Calculated properties

hexagonal GaLuO3 [P6_3cm] / r2SCAN+rVV10 / energy separation to the next conduction band at the CBM 1.31 eV / minimum splitting between the top two valence bands near the VBM 0.00 eV / minimum eigenvalue of the hole effective-mass tensor 4.56 m0 / hole effective mass in the heaviest direction 7.23 m0 / magnitude of the exchange splitting of the valence band edge 0.00 eV / energy separation between the highest and second-highest valence bands at the VBM k-point 0.01 eV
Ca2Ti3O8 [C2/m] / DFT (r2SCAN) / energy separation to the next conduction band at the CBM 0.23 eV / minimum splitting between the top two valence bands near the VBM 0.11 eV / minimum eigenvalue of the hole effective-mass tensor 1.99 m0 / hole effective mass in the heaviest direction 2.70 m0 / magnitude of the exchange splitting of the valence band edge 0.00 eV / energy separation between the highest and second-highest valence bands at the VBM k-point 0.28 eV
monoclinic NiSiO3 [C2/c] / r2SCAN+U / energy separation to the next conduction band at the CBM 0.04 eV / minimum energy separation to the next conduction band for states near the CBM 0.00 eV / energy separation between the CBM and the opposite-spin conduction band edge 0.00 eV / minimum eigenvalue of the hole effective-mass tensor 1.56 m0 / energy separation between the highest and second-highest valence bands at the VBM k-point 0.38 eV / minimum splitting between the top two valence bands near the VBM 0.17 eV
triclinic MoNb2O8 [P1] / r2SCAN+rVV10 / energy separation to the next conduction band at the CBM 0.41 eV / minimum splitting between the top two valence bands near the VBM 0.01 eV / minimum eigenvalue of the hole effective-mass tensor 1.10 m0 / hole effective mass in the heaviest direction 28.23 m0 / magnitude of the exchange splitting of the valence band edge 0.00 eV / energy separation between the highest and second-highest valence bands at the VBM k-point 0.05 eV